We ran DFT-LDA on NbHfC₂ (No. 227) (remark: doubtful: it includes the strain energy of another functional's geometry) and found that its total energy with respect to the P4/mmm-ordered phase is -17.80 meV per atom. We ran PET-OMAD-S (machine-learned potential) on ScGaN2 (R-3m) and found that its total energy with respect to the P4/mmm-ordered phase is -58.90 meV per atom. When ordered Sc₀.₅Al₀.₅N (No. 74) is calculated with DFT-LDA, the total energy with respect to the P4/mmm-ordered phase is -54.73 meV per atom. We ran HSEsol on PbSnS₂ (No. 74) (remark: doubtful: it includes the strain energy of another functional's geometry) and found that its total energy with respect to the P4/mmm-ordered phase is 3.290 meV per atom. We ran DFT (PBE) on SnCsI₂Br (No. 123) (ordered, space group Pmmm) (remark: doubtful: it includes the strain energy of another functional's geometry) and found that its total energy with respect to the P4/mmm-ordered phase is -0.082 meV per atom. We ran HSE06 hybrid DFT on CsPbBr2I (Imma) (C2/m order) (remark: doubtful: it includes the strain energy of another functional's geometry) and found that its total energy with respect to the P4/mmm-ordered phase is 1.680 meV per atom. When ScYN₂ (No. 74) is calculated with DFT-LDA (remark: doubtful: it includes the strain energy of another functional's geometry), the total energy with respect to the P4/mmm-ordered phase is -18.76 meV per atom. We ran WC on CrNbN2 (Fd-3m) (remark: doubtful: it includes the strain energy of another functional's geometry) and found that its total energy with respect to the P4/mmm-ordered phase is 13.50 meV per atom. When NbTaHf₂C₄ (No. 139) is calculated with MS2 (remark: doubtful: it includes the strain energy of another functional's geometry), the total energy with respect to the P4/mmm-ordered phase is 5.912 meV per atom. We ran PBE+D3(BJ) on ordered Al₀.₅In₀.₅ (No. 227) (remark: doubtful: it includes the strain energy of another functional's geometry) and found that its total energy with respect to the P4/mmm-ordered phase is 12.13 meV per atom. We ran revPBE+D3(BJ) on MgCaO₂ (No. 74) (remark: doubtful: it includes the strain energy of another functional's geometry) and found that its total energy with respect to the P4/mmm-ordered phase is -35.84 meV per atom. We ran r2SCAN meta-GGA on Li2BrCl (Fd-3m) and found that its total energy with respect to the P4/mmm-ordered phase is -5.532 meV per atom.